Calculated properties

compound & symmetry & system & method & remark & result \\
\hline
Si$_{3}$N$_{4}$/GaN (polar faces) & - & N atom (bonded to 4 Ga at 1.90 to 2.01 Å; 2.3 Å from the defect's centre; 6.0 Å into the GaN from the interface at the N face (000-1) of GaN) at interstitial H (charge -1; 4.6 Å into the GaN from the interface at the N face (000-1) of GaN) in a stack & PBEsol ΔSCF on HSE06 geometries & atoms' shifts narrowly missed their lab check; one small model of the interface & core-level N 1s binding-energy shift (relative to the same atom without the defect) -0.65 eV; initial-state part of the N 1s shift (relative to the same atom without the defect) -0.61 eV; final-state (screening) part of the N 1s shift (relative to the same atom without the defect) -0.04 eV \\
am-HfO$_{2}$ with a surface OH concentration of 6.7 per nm² & - & N atom (in C4H13HfN2O; bonded to 2 C and Hf, and to Hf of the surface) of the adsorbed product of the step O-Hf(NMe2)3* + H2O → O-Hf(NMe2)2(OH)* + HNMe2 (earlier: Hf(NMe2)4 binds at O-H and loses NMe2 as HNMe2), adsorbate coverage of 0.84 per nm² & PBEsol ΔSCF on r2SCAN+rVV10 geometries & not checked against measurements; one small patch, and a learned potential made the glass; the product may have lower forms & core-level N 1s binding-energy shift (relative to N bonded to 2 C and Hf in gaseous Hf(NMe2)4) -0.47 eV \\
nitrided SiO$_{2}$/4H-SiC(11-20) & - & N atom (bonded to 1 H at 1.03 Å and 3 Si at 1.83 to 1.90 Å; bonded to the added H; 0.8 Å into the 4H-SiC from the interface) at interstitial H (charge +1; at the interface) in a stack & PBEsol ΔSCF on HSE06 geometries & atoms' shifts narrowly missed their lab check; one small model of the interface & core-level N 1s binding-energy shift (relative to the same atom without the defect) 2.69 eV; initial-state part of the N 1s shift (relative to the same atom without the defect) 2.47 eV; final-state (screening) part of the N 1s shift (relative to the same atom without the defect) 0.22 eV \\
Si$_{3}$N$_{4}$ with an overlayer of SiO$_{2}$ & - & N atom (bonded to 3 Si at 1.70 to 1.76 Å; 2.9 Å from the defect's centre; 6.2 Å into the amorphous Si3N4 from the other interface) at an N vacancy (charge 0; spin moment 1 μB; 6.2 Å into the amorphous Si3N4 from the interface) in a stack & r2SCAN ΔSCF on HSE06 geometries & atoms' shifts narrowly missed their lab check; one small model of the interface; the mean of any spin-split line & core-level N 1s binding-energy shift (relative to the mean line inside the amorphous Si3N4 without the defect) -0.09 eV \\
Si3N4 on Si(001) & - & N atom (bonded to 3 Si at 1.72 to 1.78 Å; 4.2 Å from the defect's centre; 0.3 Å into the amorphous Si3N4 from the interface) at a Si vacancy (charge -1; spin moment 1 μB; 3.8 Å into the Si from the interface) in a stack & PBEsol ΔSCF on HSE06 geometries & atoms' shifts narrowly missed their lab check; one small model of the interface; the mean of any spin-split line; atoms move off their sites & core-level N 1s binding-energy shift (relative to the mean line inside the amorphous Si3N4 without the defect) -0.77 eV \\
bare β-Si3N4(10-10) & - & N atom (in C6H17HfN3; bonded to 2 C and Hf, and to Si of the surface) of reacted Hf(NMe2)4 (split into C6H17HfN3 (on N and Si), H (on N) and C2H6N (on Si)), coverage 0.76 per nm² & HSE06 ΔSCF on r2SCAN+rVV10 geometries & not checked against measurements; other products may be lower & core-level N 1s binding-energy shift (relative to N bonded to 2 C and Hf in gaseous Hf(NMe2)4) 2.90 eV \\
wurtzite GaN & P63mc & Be on Ga's site next to interstitial H, charge 0, atom: N with 1 Be at 1.70 Å and 3 Ga at 1.95 to 1.97 Å, 1.7 Å from the defect & HSE06 ΔSCF on r2SCAN geometries & such values missed their lab check & core-level N 1s binding-energy shift (relative to the perfect crystal) -0.19 eV \\
zinc-blende InP & F-43m & N on P's site next to O on P's site, charge -1, atom: N with 4 In at 2.20 to 2.34 Å, part of the defect & HSE06 ΔSCF on r2SCAN geometries & such values missed their lab check; one k-point can split like atoms by about 0.3 eV & core-level N 1s binding-energy shift (relative to N on P's site at charge 0) -0.77 eV \\
clean RuAl(110) slab & - & N atom (bonded to 2 C and Zr, and to Ru of the surface; one of 2 alike) of intact adsorbed ZrCp(NMe2)3, adsorbate coverage of 1.00 per nm² & PBEsol ΔSCF on r2SCAN+rVV10 geometries & not checked against measurements & core-level N 1s binding-energy shift (relative to N bonded to 2 C and Zr in gaseous ZrCp(NMe2)3, a mean over 3 such atoms, after adding the adsorbate-free surface's work function) 0.66 eV \\
bare W(110) & - & N atom (in C8H24N4Ta; bonded to 2 C and Ta) of reacted Ta(NMe2)5 (split into C8H24N4Ta (on W) and C2H6N (on W)), coverage 0.88 per nm² & r2SCAN ΔSCF on r2SCAN+rVV10 geometries & not checked against measurements; other products may be lower; the hole is probably overscreened in this small cell; a charge-transfer final state, so the main line may lie higher & core-level N 1s binding-energy shift (relative to N bonded to 2 C and Ta in gaseous Ta(NMe2)5, a mean over 5 such atoms, after adding the adsorbate-free surface's work function) 0.08 eV; final-state (screening) part of the N 1s shift (relative to N bonded to 2 C and Ta in gaseous Ta(NMe2)5, a mean over 5 such atoms, after adding the adsorbate-free surface's work function) -1.62 eV \\
4H-SiC & - & magnesium incorporated on the silicon sublattice complexed with nitrogen incorporated on the carbon sublattice, 4H polytype, charge -1, on the Si site with 4 C at 1.88 to 1.89 Å and the C site with 4 Si at 1.88 to 1.90 Å, atom: N with 3 Si at 1.82 Å and 1 Mg at 2.09 Å, part of the defect & r2SCAN ΔSCF & such values missed their lab check & core-level N 1s binding-energy shift (relative to N on C's site at charge +1) -1.65 eV; initial-state part of the N 1s shift (relative to N on C's site at charge +1) -1.89 eV; final-state (screening) part of the N 1s shift (relative to N on C's site at charge +1) 0.24 eV \\
hydroxylated monoclinic ZrO2(-111), with 4.5 bridging OH per nm² & - & N atom (bonded to H and 2 C) of intact adsorbed imidazole, coverage 0.75 per nm² & PBEsol ΔSCF on r2SCAN+rVV10 geometries & not checked against measurements & core-level N 1s binding-energy shift (relative to N bonded to H and 2 C in gaseous imidazole) -0.24 eV \\